compound & method & result \\
\hline
Σ13(510) grain boundary in Cu (second structure) with O at interstitial site 2 & PET-MAD (a learned potential, grain ang: 18, relaxed ang: 12) & segregation energy per defect -0.99 eV; boundary energy 0.55 J/m²; excess volume 0.539 Å \\
B-on-Si defect in atomic layer 3 (site 2, next to 4 Si atoms) of the Si/amorphous Ti0.50Si0.50 junction, sample 10 & r2SCAN (VASP, relaxed) & segregation energy from the bulk -0.3 eV; shift of the electron barrier 0.580 eV; volume added by the dopant -9.72 Å³ \\
S-doped Cu Σ5(310) grain boundary (substitution at the loose site) & LDA (CP2K, on a learned potential's structure, mesh ang: 28, transmission mesh ang: 130) & specific resistance 0.819 fΩ m² \\
Si¹⁺–O–C hop of germanium, with carbon in place of Si²⁺, in model A of the interface between (110) silicon and SiO2 (crossing path 10, Si–O–Si bond angle of 139°) subjected to +4.2% strain & HSE06 (CP2K, on relaxed structures, auxiliary basis: admm-tz2p) & migration barrier 1.70 eV \\